Simulation summary

When intermetallic Ti2WAl [P4/mmm] is calculated with GGA-PBEsol, the density of states within about 0.2 eV of the Fermi level is 0.598 states/eV per atom, the mean Fermi velocity is 3.929 10⁵ m/s, the shear modulus (Hill average) is 78.89 GPa, the Young's modulus (Hill average) is 202.1 GPa, the elastic constant C11 is 254.0 GPa and the elastic constant C12 is 119.0 GPa.